Calculated properties

α-Ga2O3 (space group R-3c), Cl on O's site | r²SCAN | r<sub>min</sub>(Cl–Ga), charge state q = +1 2.20 Å | chlorine displacement from the lattice site in the +1 charge state 0.16 Å